Ce2GeCl2 in P-3m1 was studied in r2SCAN+rVV10, where its formation energy per atom equals -1.90 eV per atom.
TiTaSi in Fddd was studied in r2SCAN, where its formation energy per atom equals -0.68 eV per atom.